First-principles data

substoichiometric polar Pca2_1 ZrO2 with uncompensated oxygen vacancies occupying 1.56% of the O sublattice, (001) film at -2% biaxial strain, Zr32O63 cell / PBEsol (remark: not checked against measurements) / lattice constant a: 5.150 Å / lattice constant b: 4.950 Å / lattice constant c: 5.134 Å
indium–tungsten neutral-atom pair in isolation, lowest electronic state found / scalar-relativistic r2SCAN / highest occupied orbital energy (1.5 Å apart): -4.63 eV / highest occupied orbital energy (1.6 Å apart): -4.53 eV / highest occupied orbital energy (1.8 Å apart): -4.31 eV / highest occupied orbital energy (2 Å apart): -4.02 eV / highest occupied orbital energy (2.2 Å apart): -3.71 eV / highest occupied orbital energy (2.4 Å apart): -4.03 eV
a-Si3N4 surface bearing 4.3 NH2 groups and 4.3 NH groups per nm², reaction [C4H7O2]* + Hf(NMe2)4 → NMe2* + [C4H7O2]Hf(NMe2)3 (Hf(NMe2)4 = tetrakis(dimethylamido)hafnium) at a full inhibitor layer of butanoic acid (bound by nPrCOOH + NH2* → C4H7O2* + NH3; 4.3 per nm²), less one molecule per cell,, 1.16 nm² cell, gas at 10 Pa / transition-state theory on ωB97M-V//r2SCAN+rVV10 (remark: not checked against measurements; a higher saddle may lie on the way; its edge-sharing tetrahedra may be unusually reactive; one patch of a glass that a learned potential made; the slab has a lower form; with estimated vibrations) / log10 of the rate constant of the reaction from the adsorbed state in s⁻¹ (250 °C): -18.1
gaseous NHBr2, name: dibromoamine / ωB97X-D3(BJ) / Hirshfeld charge on the N atom: -0.17 e / Hirshfeld charge on the H atom: 0.13 e / Hirshfeld charge on each Br atom: 0.02 e
interstitial O in amorphous InGaZnO4, at a site where it rests at charge 0 as a peroxide ion, with O bonded to Ga at 1.98 Å, Zn at 2.23 Å, In at 2.25 Å, and O bonded to Ga at 1.97 Å, Zn at 2.43 Å / DD-PBE0 (remark: a learned potential made the glass; not checked against measurements, and a related check on crystals missed; one site in one model) / transition level below conduction band (0/-2): 1.76 eV / transition level above valence band (0/-2): 1.68 eV
aq. reaction producing SiH3(CH2CH3) + Si(OH)4 from H2O + Si(OH)3(CH2CH2SiH3), undissociated molecules at 1 mol/L in pure water, no explicit solvent / ωB97M-V/C-PCM//B3LYP-D4 (remark: checked against only a few measurements) / Gibbs energy of reaction at 25 °C: -114.7 kJ/mol
neutral Br-loss channel leading to the loose ion–neutral complex [BBr2·THF]⁻ in gas-phase DEA to BBr3·THF, thf: tetrahydrofuran / B2GP-PLYP-D3(BJ)//ωB97X-D3(BJ) (remark: not checked against measurements) / thermochemical threshold energy at 0 K: 3.23 eV
gaseous RuO(C2H5)Cp(CO) / ωB97M-V//ωB97X-D3(BJ) (remark: the singlet is spin-contaminated, so the true gap may be twice this) / energy of the singlet relative to the triplet: 10.6 kJ/mol
bismuth cluster containing 4 atoms, supported on copper(100), lowest form found, unreacted with the surface / r2SCAN+rVV10 (remark: this method missed its lab check) / binding energy per atom against isolated adatoms (positive if bound): 0.11 eV / energy to detach one atom as an isolated adatom: 0.22 eV / binding energy per atom against free atoms (positive if bound): 3.50 eV / energy to split into adsorbed clusters of 2 and 2 atoms: 0.07 eV
reaction cyclo[C(CH3)CH2CH2CHCH]* → MeCpH* + H* on Ru(0001), MeCpH: 1-methylcyclopentadiene / optB88-vdW//rev-vdW-DF2 (remark: the same calculation in rev-vdW-DF2 missed its lab check) / activation barrier from the adsorbed reactant: 0.44 eV
CCHCHCC adsorbed on Al/Ni-terminated NiAl(110) precovered with 8.5 O per nm², 0.94 nm² cell / optB88-vdW//rev-vdW-DF2 (remark: the same calculation in rev-vdW-DF2 missed its lab check on clean surfaces; the layer rearranges into a higher form than its reference, and a lower one may exist) / formation energy (against CH4(g) and H2(g)): 8.21 eV / change in adsorption energy from the clean surface (positive if weaker): 0.87 eV
H2S adsorbed on α-cristobalite SiO2(101) with 4.9 single silanols per nm², coverage 0.61 per nm², intact / RPBE-D3//r2SCAN+rVV10 (remark: the same calculation in r2SCAN+rVV10 missed its lab check) / adsorption energy (negative if bound): -0.38 eV
Sn(C14H22N2) (solid), molecular crystal, space group Cmcm, 2 formula units per primitive cell / rev-vdW-DF2 (remark: this method missed its lab check on differences between like compounds; melting and decomposition are ignored; this method overstates metal-organics' vapor pressures, on average over tenfold; this functional's sublimation energies depend on the pseudopotentials) / log10 of the vapor pressure in Pa (25 °C): -3.6 / log10 of the vapor pressure in Pa (100 °C): 0.3 / log10 of the vapor pressure in Pa (150 °C): 2.0 / log10 of the vapor pressure in Pa (200 °C): 3.4 / sublimation temperature at a vapor pressure of 1 Torr: 426 K
the gas-phase dissociative electron attachment e⁻ + GeCl2(OMe) → GeCl(OMe)⁻ + Cl / r2SCAN-D4//ωB97X-D3(BJ) (remark: not checked against measurements) / thermochemical threshold energy at 0 K: 1.16 eV
substitutional N at the O site in a-InGaZnO with In:Ga:Zn = 3:2:1, at an O site originally bonded to Ga at 1.86 Å, Ga at 1.95 Å, In at 2.15 Å / DD-PBE0 (remark: a learned potential made the glass; not checked against measurements, and a related check on crystals missed; a single hole may be bound too weakly; one site in one model) / effective correlation energy U: 0.24 eV
gaseous GeH2(iPr), name: dihydrido(isopropyl)germanium / B2GP-PLYP-D3(BJ)//ωB97X-D3(BJ) (remark: not checked against measurements) / vertical ionization energy: 7.87 eV / adiabatic ionization energy: 7.05 eV / vertical electron affinity: 0.81 eV / adiabatic electron affinity: 1.43 eV / anion vertical detachment energy: 1.94 eV
chlorinated monoclinic HfO2(-111), with 9.2 Cl per nm², reaction Hf(CH3)2* + Cl* + CH4(g) → Hf(CH3)3* + HCl(g) at a top Hf atom (originally bonded to 4 O and 3 Cl), 1.31 nm² cell / r2SCAN+rVV10 (remark: not checked against measurements; includes the strain of a crowded layer; may include a rearrangement of the surface) / reaction energy of the ligand's uptake: 2.45 eV
the aqueous cleavage of the Si-Si bond of SiH2(OH)-SiH3 (a cluster model of silicon) by HF, 3 further explicit waters, etchant at 1 mol/L, associative path / ωB97M-V/SMD//B3LYP-D4 (remark: this method missed its lab check) / electronic energy of the reactant complex relative to the separated reactants: -28.6 kJ/mol / electronic energy of the first transition state relative to the separated reactants (Si-F forms and 2 H transfers): 0.6 kJ/mol / electronic energy of the first intermediate relative to the separated reactants (adduct): -3.3 kJ/mol / electronic energy of the second transition state relative to the separated reactants (Si-Si breaks): 35.0 kJ/mol / electronic energy of the second intermediate relative to the separated reactants (with the bond broken and a new group on the center): 25.1 kJ/mol / electronic energy of the third transition state relative to the separated reactants (3 H transfers): 29.4 kJ/mol
gas-phase reaction TeCl(SH) → TeCl + SH / ωB97M(2)//PBE0-D3(BJ) (remark: not checked against measurements; spin-orbit coupling is treated only roughly) / bond dissociation enthalpy at 298 K: 221.3 kJ/mol
amorphous 3:1:1 indium-gallium-zinc oxide, Zn atom (bonded to 4 O; 3.60 Å from the defect) at an O vacancy holding one H (charge +1; as H on metal; the missing O was bonded to 3 In and 1 Ga; nearest metals Ga at 1.7 Å, In at 2.3 Å, In at 2.6 Å, In at 2.7 Å and In at 3.3 Å) / r2SCAN (remark: such values missed their lab check; a learned potential made the glass) / quadrupole coupling C_Q of ⁶⁷Zn: 32.4 MHz / field-gradient asymmetry η: 0.24
rutile-structured TiO2, (100) film strained 50% of the way to the lattice of SnO2, space group Pnn2, the ideal rutile cell's axes / LDA (remark: not checked against measurements; the cell is polar, so this may be a frozen ferroelectric's response; undoped rutile TiO2 comes out much too soft) / ionic polarization from formal charges: 31.8 μC/cm²
reaction Mo(CH2CHCH2)Cp(CO)2* → MoCp(CO)2* + CH2CHCH2* on Mo(110) precovered with 11.4 H per nm², 1.75 nm² cell / harmonic transition-state theory on rev-vdW-DF2 (remark: this method missed its lab check on clean surfaces' barriers; the path may rise further; only an estimate, as no saddle converged; may be too fast, as any rise to the separated fragments isn't counted) / log10 of the reaction probability per collision from the gas (300 °C, if the layer doesn't block it): 0.0
C2H5* fragmentation step giving CH3* + CH2* on a θ-CuAl2(001) slab terminated by Al / harmonic transition-state theory on RPBE//rev-vdW-DF2 / log10 of the forward rate constant in s⁻¹ (200 °C): -6.0 / log10 of the forward rate constant in s⁻¹ (300 °C): -2.6 / log10 of the forward rate constant in s⁻¹ (400 °C): -0.3 / log10 of the backward rate constant in s⁻¹ (300 °C, per site at unit coverages): -6.9
amorphous 2:1:2 indium-gallium-zinc oxide, O atom (neighbours Ga at 1.82 Å (which has 4 O), Ga at 1.92 Å (5 O), Zn at 1.92 Å (4 O)), defect-free, quenched sample 1, 1 eV broadening, energy scale calibrated to ZnO's measured peak / LAK with a full core hole on r2SCAN geometries (remark: such values missed their lab check; a learned potential made the glass) / onset of the O K-edge absorption (where the cross-section reaches 0.25 Mb): 532.54 eV / centroid of the O K-edge absorption (over 528 to 548 eV): 538.49 eV / peak energy of the O K-edge absorption (1st of 2 peaks): 536.0 eV / peak energy of the O K-edge absorption (2nd of 2 peaks): 538.8 eV